DFT results

- Mo thermal ALD on Mo(110) with MoO₂Br₂ as the precursor and HCOOH as the co-reactant, doses: 10 Pa for 2 s then 100 Pa for 10 s, with 5 s purges: a mean-field microkinetic model on r2SCAN+rVV10//rev-vdW-DF2 (worse than guessing on published processes) (remark: this model missed its lab check; saturation is unsure, as dense layers rebuild the surface; no growth of Mo, with solid MoO2 favoured; that may be false, as this functional puts deposition too far uphill) net Mo GPC at 300 °C 0.00 atoms/nm², net Mo GPC at 400 °C 0.00 atoms/nm²
- MoSi₂ film grown by thermal ALD from sequential MoOCl₄ and SiH₄ exposures, in that order, on Si-terminated tetragonal-phase MoSi₂(112), doses: 10 Pa for 2 s then 100 Pa for 10 s, with 5 s purges: a mean-field microkinetic model on optB88-vdW//rev-vdW-DF2 (worse than guessing on published processes) (remark: this model missed its lab check; some by-products' volatility is assumed; saturation is unsure, as dense layers rebuild the surface; no growth of MoSi2, with solid SiO2 favoured; that may be false, as this functional puts deposition too far uphill) net Mo GPC at 400 °C 0.00 atoms/nm², net Si GPC at 400 °C 0.00 atoms/nm²